Computed values

Compound, Space group, Theory, ΔH_mix relative to Mg2PBr (P-6m2) and Mg2AsBr (P-6m2) [meV per atom]
rhombohedral Mg6AsP2Br3, R32, AM05, -0.946